We ran HSE06 ΔSCF on r2SCAN geometries on an O atom (neighbours Ga at 1.83 Å (which has 4 O), Ga at 1.92 Å (5 O), In at 2.14 Å (5 O); 2.6 Å from the defect) at an O vacancy holding one H (charge +1; as H on metal; the missing O was bonded to 1 In and 2 Ga; nearest metals Ga at 2.0 Å, In at 2.1 Å, Ga at 3.0 Å, Ga at 3.1 Å and Ga at 3.6 Å) in amorphous In-Ga-O with In:Ga = 1:5 (remark: not checked against measurements; a learned potential made the glass; without the cell's charged background, about 0.2 eV higher per unit of positive charge) and found that its O 1s binding energy relative to the average for oxygen in the defect-free film is 0.53 eV.
We ran LAK ΔSCF on r2SCAN geometries on the O atom (of those within 4 Å) whose 1s level changes most at an O vacancy (charge +2) in InGaZnO₄ in a low-density amorphous state at 5.24 g/cm³ (remark: not checked against measurements; a learned potential made the glass; without the cell's charged background, about 0.2 eV higher per unit of positive charge; some sites aren't minima in HSE06; most sites include a lasting rearrangement of the glass) and found that its mean shift in O 1s core-electron binding energy (ΔCEBE) across 35 sites, measured from the oxygen average in the defect-free film is 0.36 eV, its Eb(O 1s, lowest of 35 sites) − Eb(O 1s, defect-free film mean) is -1.02 eV, its highest O 1s core-level shift among 35 sites, relative to the mean O 1s binding energy of the defect-free film is 1.34 eV and its site-averaged oxygen 1s core-electron binding energy shift (ΔCEBE) for the 3 sites bonded to 2 indium and 1 gallium atoms, relative to the oxygen mean in the defect-free film is 0.74 eV.